First-principles data

Ir in Fm-3m, free-standing 1.73 nm thick (100) film, 9 atomic layers by PBEsol on rescaled r2SCAN geometries -> density of states at the Fermi level 0.898 states/(eV atom)
indium-doped Al0.75Sc0.25N, hexagonal BN-like polymorph with planarity enforced, 8.33% cation-site doping, fully relaxed, single Al32Sc12In4N48 SQS by r2SCAN (remark: not checked against measurements) -> lattice constant a 3.435 Å, lattice constant c 4.330 Å
Ta(CH3)3Cl2* + H* -> Ta(CH3)3Cl* + HCl* step on the Al-terminated Al3Ta(110) slab by harmonic transition-state theory on rev-vdW-DF2 (remark: this method missed its lab check on barriers; an adsorbed state has a lower form, perhaps behind a barrier; only an estimate, as no saddle converged) -> log10 of the forward rate constant in s⁻¹ (200 °C, per site at unit coverages) 5.3, log10 of the forward rate constant in s⁻¹ (300 °C, per site at unit coverages) 6.4, log10 of the forward rate constant in s⁻¹ (400 °C, per site at unit coverages) 7.2
gaseous NHSiMe3⁻, singlet, anion of: trimethylsilylaminyl radical by ωB97X-D3(BJ) -> C-H bond length 1.105 Å, shortest Si-C bond length 1.902 Å, longest Si-C bond length 1.923 Å, Si-N distance 1.657 Å, N-H bond length 1.016 Å
decomposition of SiFI* into SiF* and I* over Ni/Si-terminated NiSi(010) (lattice constants ordered b < a < c) by rev-vdW-DF2 (remark: not checked against measurements) -> reaction energy (each species adsorbed separately) -0.35 eV
gas-phase ion-pair formation e⁻ + ZnF(acac) → Zn(acac)⁺ + F⁻ + e⁻, acac: acetylacetonato by ωB97M-V//ωB97X-D3(BJ) (remark: not checked against measurements) -> thermochemical threshold energy at 0 K 8.76 eV
amorphous indium gallium zinc oxide with an atomic ratio of In:Ga:Zn = 1:2:1, O atom (bonded to 2 Ga and 1 Zn; 2.57 Å from the defect) at interstitial H (charge +1; as a hydroxyl; nearest metals Zn at 2.4 Å, In at 2.6 Å, In at 2.6 Å, Ga at 2.9 Å and Ga at 3.0 Å) by HSE06 on r2SCAN geometries (remark: such values missed their lab check; a learned potential made the glass) -> quadrupole coupling C_Q of ¹⁷O 5.13 MHz
Si-O acid hydrolysis step in wet etching of Ga silicate with aqueous H3O⁺ (cluster model Si(OH)3-OGa(OH)2(H2O)), associative attack at 1 molar etchant, with 3 more water molecules included explicitly by B3LYP-D4/C-PCM (remark: this method missed its lab check; the metal has fewer neighbors than in many solids, so may react far more easily than its film; the metal may hold too few waters; forms with a further bridge, which can be much lower, were left out) -> Gibbs energy rise at 25 °C (between the two points that set ωB97M-V's barrier) 80.9 kJ/mol